Computed values

| compound | symmetry | system | functional | remark | principal ¹³⁹La hyperfine coupling of smallest magnitude [MHz] | intermediate-magnitude principal value of the HFC tensor A(¹³⁹La) [MHz] | largest-magnitude principal value of the HFC tensor A(¹³⁹La) [MHz] |
|---|---|---|---|---|---|---|---|
| hexagonal La$_{2}$O$_{3}$ | P$\bar{3}$m1 | Y$_\text{La}$-V$_\text{O}$ complex, charge -1, spin 1/2, on the O site with 6 La at a mean 2.73 Å, about C1 symmetry, nucleus: La with 7 O at 2.37 to 2.91 Å, 3.73 Å from the atom with the most spin | hybrid DFT (HSE06) | this charge is never the stable one; the defect's images may have set the spin's place; the isotropic part lacks core polarization | 0.36 | -10.7 | -12.7 |